Calculated properties

When a Zn atom (bonded to 4 O at 1.90 to 2.05 Å) in amorphous In-Ga-Zn oxide (In:Ga:Zn = 1:1:2) (defect-free, quenched sample 8) is calculated with r²SCAN with semicore states (remark: such values missed their lab check; a learned potential made the glass), the C_Q (e²qQ/h) of ⁶⁷Zn is 23.3 MHz. When a Zn atom (bonded to 4 O; 3.59 Å from the defect) at an O vacancy (charge 0; the missing O was bonded to 2 In and 2 Zn; nearest metals In at 1.7 Å, Zn at 1.9 Å, Zn at 2.1 Å, In at 2.9 Å and Zn at 3.2 Å) in a-In-Zn-O (cation ratio In:Zn = 1:5) is calculated with HSE06 on r²SCAN geometries (remark: such values missed their lab check; a learned potential made the glass; it may ionize in a larger cell; the sign means little, as η is near 1), the C_Q (e²qQ/h) of ⁶⁷Zn is -8.6 MHz. When a Zn atom (bonded to 4 O; 2.92 Å from the defect) at an O vacancy (charge 0; the missing O was bonded to 2 In and 2 Zn; nearest metals In at 1.5 Å, Zn at 1.9 Å, Zn at 2.4 Å, In at 2.5 Å and Zn at 2.9 Å) in a-In-Zn-O (cation ratio In:Zn = 1:2) is calculated with LAK on r²SCAN geometries (remark: such values missed their lab check; a learned potential made the glass; includes a lasting rearrangement of the glass), the C_Q (e²qQ/h) of ⁶⁷Zn is 21.2 MHz. We ran LAK on r²SCAN geometries on a Zn atom (neighbours O at 1.89, 2.00, 2.02 and 2.06 Å; nearest metal In at 2.98 Å; 3.1 Å from the defect) at an O vacancy (charge +2; the missing O was bonded to 2 In and 1 Ga; nearest metals In at 2.0 Å, Ga at 2.1 Å, In at 2.7 Å, Zn at 3.1 Å and Ga at 3.1 Å) in a-In–Ga–Zn–O with cation ratio In:Ga:Zn = 4:1:1 (remark: such values missed their lab check; a learned potential made the glass) and found that its C_Q (e²qQ/h) of ⁶⁷Zn is 31.4 MHz and its quadrupolar asymmetry is 0.30. We ran LAK on r²SCAN geometries on a Zn atom (bonded to 4 O at 1.91 to 2.06 Å) in a-In–Ga–Zn–O with cation ratio In:Ga:Zn = 1:1:4 (non-defective cell, melt-quench realization 5) (remark: such values missed their lab check; a learned potential made the glass) and found that its C_Q (e²qQ/h) of ⁶⁷Zn is -21.9 MHz. When a Zn atom (bonded to 4 O at 1.86 to 2.10 Å) in a-Ga-Zn-O (cation ratio Ga:Zn = 2:1) (non-defective cell, melt-quench realization 3) is calculated with LAK on r²SCAN geometries (remark: such values missed their lab check; a learned potential made the glass), the C_Q (e²qQ/h) of ⁶⁷Zn is -30.2 MHz. When a Zn atom (bonded to 3 O; 3.90 Å from the defect) at interstitial H (charge -1; as H on metal; nearest metals Zn at 1.6 Å, Zn at 1.7 Å, Zn at 2.9 Å, Zn at 3.1 Å and Ga at 3.2 Å) in a-Ga-Zn-O (cation ratio Ga:Zn = 1:2) is calculated with r²SCAN (remark: such values missed their lab check; a learned potential made the glass; usually not the lowest form at this charge), the C_Q (e²qQ/h) of ⁶⁷Zn is 55.6 MHz and the quadrupolar asymmetry is 0.44. We ran HSE06 on r²SCAN geometries on a Zn atom (neighbours O at 1.93, 2.01 and 2.08 Å; H at 1.58 Å; nearest metal Zn at 3.07 Å; 1.58 Å from the defect) at two interstitial H from a split H2 (charge 0; as one H on metal and a hydroxyl; the metals nearest to either H are Zn at 1.6 Å, Ga at 2.5 Å, Zn at 2.5 Å, Ga at 3.2 Å and In at 3.7 Å) in amorphous InGaZnO4 of low density (4.75 g/cm³) (remark: such values missed their lab check; a learned potential made the glass; the sign means little, as η is near 1) and found that its C_Q (e²qQ/h) of ⁶⁷Zn is 25.3 MHz and its quadrupolar asymmetry is 0.94. When a Zn atom (neighbours O at 1.80, 1.84 and 2.06 Å; nearest metal Ga at 2.75 Å; 2.06 Å from the defect) at an O vacancy (charge +2; the missing O was bonded to 1 Ga and 3 Zn; nearest metals Ga at 2.0 Å, Zn at 2.1 Å, Zn at 2.6 Å, Zn at 2.7 Å and Ga at 3.2 Å) in a-Ga-Zn-O (cation ratio Ga:Zn = 1:5) is calculated with HSE06 on r²SCAN geometries (remark: such values missed their lab check; a learned potential made the glass; the sign means little, as η is near 1), the C_Q (e²qQ/h) of ⁶⁷Zn is -53.0 MHz and the quadrupolar asymmetry is 0.98. When a Zn atom (bonded to 4 O; 3.27 Å from the defect) at an O vacancy with one H 2.6 Å away (charge -1; as H on metal; the missing O was bonded to 2 In and 2 Zn; the metals nearest to the vacant site are In at 1.6 Å, In at 1.9 Å, Zn at 2.6 Å, Zn at 2.7 Å and Zn at 2.9 Å) in amorphous In-Ga-Zn oxide (In:Ga:Zn = 5:1:6) is calculated with HSE06 on r²SCAN geometries (remark: such values missed their lab check; a learned potential made the glass; it may ionize in a larger cell; metals trap two of the electrons, and in HSE06 such forms are almost never as stable as charge +1), the C_Q (e²qQ/h) of ⁶⁷Zn is 21.9 MHz. When a Zn atom (bonded to 5 O at 1.96 to 2.47 Å) in a-In–Ga–Zn–O with cation ratio In:Ga:Zn = 2:3:1 (non-defective cell, melt-quench realization 8) is calculated with r²SCAN with semicore states (remark: such values missed their lab check; a learned potential made the glass), the C_Q (e²qQ/h) of ⁶⁷Zn is -7.2 MHz. We ran LAK on r²SCAN geometries on a Zn atom (bonded to 4 O at 1.90 to 2.04 Å) in amorphous In-Ga-Zn oxide (In:Ga:Zn = 2:1:3) (defect-free, quenched sample 3) (remark: such values missed their lab check; a learned potential made the glass) and found that its C_Q (e²qQ/h) of ⁶⁷Zn is 22.9 MHz. We ran r²SCAN on a Zn atom (bonded to 4 O; 2.57 Å from the defect) at an O vacancy holding two H (charge +2; as one H on metal and a hydroxyl; the missing O was bonded to 2 Ga and 1 Zn; nearest metals Ga at 1.6 Å, Zn at 2.7 Å, Ga at 2.8 Å, Ga at 2.8 Å and Ga at 3.1 Å) in a-In–Ga–Zn–O with cation ratio In:Ga:Zn = 1:2:1 (remark: such values missed their lab check; a learned potential made the glass) and found that its C_Q (e²qQ/h) of ⁶⁷Zn is -22.0 MHz and its quadrupolar asymmetry is 0.29. When a Zn atom (bonded to 4 O; 3.85 Å from the defect) at an O vacancy (charge 0; the missing O was bonded to 2 In and 1 Zn; nearest metals In at 2.0 Å, In at 2.1 Å, Zn at 2.6 Å, Zn at 2.8 Å and Zn at 3.4 Å) in a-In-Zn-O (cation ratio In:Zn = 1:3) is calculated with HSE06 on r²SCAN geometries (remark: such values missed their lab check; a learned potential made the glass; it may ionize in a larger cell), the C_Q (e²qQ/h) of ⁶⁷Zn is -17.3 MHz. We ran HSE06 on r²SCAN geometries on a Zn atom (bonded to 4 O and 1 H; to 4 O without the defect; 1.99 Å from the defect) at an O vacancy with one H 2.2 Å away (charge -1; as H on metal; the missing O was bonded to 4 In; the metals nearest to the vacant site are In at 1.8 Å, In at 2.0 Å, In at 2.4 Å, In at 2.6 Å and In at 3.7 Å) in a-In–Ga–Zn–O with cation ratio In:Ga:Zn = 3:1:1 (remark: such values missed their lab check; a learned potential made the glass; it may ionize in a larger cell; metals trap two of the electrons, and in HSE06 such forms are almost never as stable as charge +1) and found that its C_Q (e²qQ/h) of ⁶⁷Zn is -14.7 MHz. We ran LAK on r²SCAN geometries on a Zn atom (bonded to 5 O; 3.73 Å from the defect) at interstitial H (charge -1; as H on metal; nearest metals Zn at 1.6 Å, In at 1.9 Å, Ga at 3.4 Å, Zn at 3.5 Å and Zn at 3.5 Å) in a-In–Ga–Zn–O with cation ratio In:Ga:Zn = 2:1:2 (remark: such values missed their lab check; a learned potential made the glass; usually not the lowest form at this charge) and found that its C_Q (e²qQ/h) of ⁶⁷Zn is 13.9 MHz. When a Zn atom (bonded to 4 O; 3.60 Å from the defect) at interstitial H (charge -1; as a hydroxyl; nearest metals Zn at 2.3 Å, Zn at 2.5 Å, Ga at 2.6 Å, Ga at 2.6 Å and Zn at 2.7 Å) in a-In–Ga–Zn–O with cation ratio In:Ga:Zn = 1:3:6 is calculated with LAK on r²SCAN geometries (remark: such values missed their lab check; a learned potential made the glass; it may ionize in a larger cell; metals trap two of the electrons, and in HSE06 such forms are almost never as stable as charge +1), the C_Q (e²qQ/h) of ⁶⁷Zn is -25.7 MHz. We ran r²SCAN with semicore states on a Zn atom (bonded to 5 O at 2.02 to 2.10 Å) in a-In-Zn-O (cation ratio In:Zn = 2:1) (non-defective cell, melt-quench realization 3) (remark: such values missed their lab check; a learned potential made the glass) and found that its C_Q (e²qQ/h) of ⁶⁷Zn is 21.0 MHz. When a Zn atom (bonded to 5 O; 2.75 Å from the defect) at interstitial H (charge -1; as H on metal; nearest metals Zn at 1.7 Å, Ga at 1.8 Å, Zn at 2.6 Å, Ga at 2.7 Å and Zn at 2.7 Å) in a-Ga-Zn-O (cation ratio Ga:Zn = 1:1) is calculated with LAK on r²SCAN geometries (remark: such values missed their lab check; a learned potential made the glass; usually not the lowest form at this charge; the sign means little, as η is near 1), the C_Q (e²qQ/h) of ⁶⁷Zn is 13.2 MHz. We ran LAK on r²SCAN geometries on a Zn atom (bonded to 4 O; 3.31 Å from the defect) at an O vacancy with one H 4.4 Å away (charge -1; as H on metal; the missing O was bonded to 3 In; the metals nearest to the vacant site are In at 1.5 Å, In at 2.2 Å, Ga at 2.5 Å, In at 2.7 Å and In at 3.5 Å) in a-In–Ga–Zn–O with cation ratio In:Ga:Zn = 3:1:2 (remark: such values missed their lab check; a learned potential made the glass; it may ionize in a larger cell; metals trap two of the electrons, and in HSE06 such forms are almost never as stable as charge +1; includes a lasting rearrangement of the glass) and found that its C_Q (e²qQ/h) of ⁶⁷Zn is -27.9 MHz. We ran LAK on r²SCAN geometries on a Zn atom (with a share of the trapped electrons; neighbours O at 1.94, 1.97 and 2.01 Å; nearest metal In at 2.88 Å; 4.53 Å from the defect) at interstitial H (charge -1; as a hydroxyl; nearest metals Zn at 2.5 Å, In at 2.7 Å, In at 2.9 Å, In at 2.9 Å and In at 3.1 Å) in a-In-Zn-O (cation ratio In:Zn = 5:1) (remark: such values missed their lab check; a learned potential made the glass; it may ionize in a larger cell; metals trap two of the electrons, and in HSE06 such forms are almost never as stable as charge +1; includes a lasting rearrangement of the glass; the sign means little, as η is near 1) and found that its C_Q (e²qQ/h) of ⁶⁷Zn is -22.5 MHz and its quadrupolar asymmetry is 0.97. We ran r²SCAN with semicore states on a Zn atom (bonded to 5 O at 1.90 to 2.34 Å) in a-In-Zn-O (cation ratio In:Zn = 1:1) (non-defective cell, melt-quench realization 5) (remark: such values missed their lab check; a learned potential made the glass) and found that its C_Q (e²qQ/h) of ⁶⁷Zn is 22.9 MHz. We ran r²SCAN on a Zn atom (neighbours O at 1.94, 1.94, 1.96 and 2.17 Å; nearest metal In at 2.97 Å; 2.18 Å from the defect) at an O vacancy (charge +2; the missing O was bonded to 2 In and 2 Zn; nearest metals Zn at 2.2 Å, In at 2.3 Å, In at 2.5 Å, Zn at 2.5 Å and In at 3.4 Å) in a-In–Ga–Zn–O with cation ratio In:Ga:Zn = 10:1:1 (remark: such values missed their lab check; a learned potential made the glass) and found that its C_Q (e²qQ/h) of ⁶⁷Zn is 32.6 MHz and its quadrupolar asymmetry is 0.54. When a Zn atom (bonded to 4 O; 2.50 Å from the defect) at an O vacancy with one H 2.5 Å away (charge -1; as H on metal; the missing O was bonded to 3 In and 1 Zn; the metals nearest to the vacant site are In at 1.6 Å, In at 1.8 Å, Zn at 2.7 Å, In at 2.7 Å and In at 3.3 Å) in a-In–Ga–Zn–O with cation ratio In:Ga:Zn = 5:1:3 is calculated with r²SCAN (remark: such values missed their lab check; a learned potential made the glass; metals trap two of the electrons, and in HSE06 such forms are almost never as stable as charge +1), the C_Q (e²qQ/h) of ⁶⁷Zn is -36.0 MHz and the quadrupolar asymmetry is 0.56.